First-principles data

r2SCAN+rVV10 predicts that CoPtSb6 (space group C2/m) has a net magnetic moment μ of 0.1 μB per atom.
r2SCAN+U gives the barium copper rhodium oxide BaCu$_{3}$Rh$_{4}$O$_{12}$ (space group Im$\bar{3}$, No. 204) a net magnetic moment μ of 0.3 μB per atom.
r²SCAN predicts that the uranium cobalt boride U$_{3}$Co$_{7}$B$_{2}$ (space group P6$_{3}$/mmc, No. 194) has a net magnetic moment μ of 0.0 μB per atom.
r²SCAN predicts that the Sc-Co-Ir-Sn compound Sc$_{3}$Co$_{2}$IrSn$_{3}$ (space group P$\bar{6}$2m, No. 189) has a net magnetic moment μ of 0.0 μB per atom.
r²SCAN predicts that the barium copper rhodium fluoride Ba$_{2}$Cu$_{2}$RhF$_{12}$ (space group P$\bar{1}$, No. 2) has a net magnetic moment μ of 0.0 μB per atom.
r2SCAN+rVV10 gives the sodium strontium protactinium sulfide Na$_{2}$SrPaS$_{4}$ (space group I$\bar{4}$m2, No. 119) a net magnetic moment μ of 0.0 μB per atom.
r²SCAN gives Ba$_{4}$Fe$_{3}$S$_{6}$F$_{4}$ (space group Pnma, No. 62) a net magnetic moment μ of 0.0 μB per atom.
r2SCAN+rVV10 gives the chromium tantalum selenide CrTaSe$_{5}$ (space group P2$_{1}$/m, No. 11) a net magnetic moment μ of 0.4 μB per atom.
r²SCAN gives the Fe-Co-Al compound FeCo$_{5}$Al$_{6}$ (space group Cmmm, No. 65) a net magnetic moment μ of 0.0 μB per atom.
r2SCAN+U predicts that CoGa$_{2}$GeO$_{6}$ (space group C2/c, No. 15) has a net magnetic moment μ of 0.0 μB per atom.
r²SCAN predicts that the V-Ni-Al compound VNi$_{4}$Al$_{5}$ (space group P4/mmm, No. 123) has a net magnetic moment μ of 0.0 μB per atom.
r2SCAN+rVV10 gives C10H18Cu3N4O16P4 (space group P-1) a net magnetic moment μ of 0.0 μB per atom.
r²SCAN gives the Hf-Co-Ga compound Hf$_{2}$CoGa$_{3}$ (space group Cm, No. 8) a net magnetic moment μ of 0.0 μB per atom.
r2SCAN+U gives the chromium tantalum oxide CrTaO$_{4}$ (space group P2$_{1}$/c, No. 14) a net magnetic moment μ of 0.0 μB per atom.
r2SCAN+U+rVV10 gives monoclinic Br₆CrMn (space group C2/m, monoclinic) a net magnetic moment μ of 0.9 μB per atom.
r²SCAN gives the Zr-Cr-Co compound Zr$_{3}$CrCo$_{8}$ (space group R3m, No. 160) a net magnetic moment μ of 1.1 μB per atom.
r2SCAN+U+rVV10 predicts that the indium chromium iodide InCrI$_{6}$ (space group C2, No. 5) has a net magnetic moment μ of 0.0 μB per atom.
r2SCAN+U+rVV10 predicts that the cesium manganese indium chloride CsMnIn$_{2}$Cl$_{5}$ (space group I4/mcm, No. 140) has a net magnetic moment μ of 0.0 μB per atom.
r2SCAN+U+rVV10 gives the thallium strontium iron chloride Tl$_{2}$SrFeCl$_{6}$ (space group P2$_{1}$/c, No. 14) a net magnetic moment μ of 0.0 μB per atom.
r²SCAN gives the Pd-Ag-Au compound Pd$_{12}$Ag$_{3}$Au (space group P4/mmm, No. 123) a net magnetic moment μ of 0.2 μB per atom.
r2SCAN+rVV10 gives CsPuHBr6 (space group P1) a net magnetic moment μ of 0.0 μB per atom.
r²SCAN gives the Ce-Ni-Sn compound CeNiSn (space group P6$_{3}$/mmc, No. 194) a net magnetic moment μ of 0.0 μB per atom.
r2SCAN+U+rVV10 predicts that the thallium strontium vanadium chloride Tl$_{2}$SrVCl$_{6}$ (space group R$\bar{3}$, No. 148) has a net magnetic moment μ of 0.0 μB per atom.
r²SCAN gives monoclinic BiGaS₆Ti₂ (space group P2₁/m, monoclinic) a net magnetic moment μ of 0.2 μB per atom.